First-principles data

When dissociative ionization of gaseous HNiPr2 into (CH3)2CHNHCH(CH2)CH3 + H⁺ + 2 e⁻ by electron impact (parent molecule: diisopropylamine) is calculated with r2SCAN-D4//ωB97X-D3(BJ), the thermochemical threshold at 0 K is 17.69 eV.